With vdW-DF2, we obtain for the point defect Ba(La) in intermetallic SrLaAuIn in F4̄3m (on 1 of 8 sublattice sites) (remark: doubtful: it includes the strain energy of another functional's geometry) a substitution energy of 0.05 eV.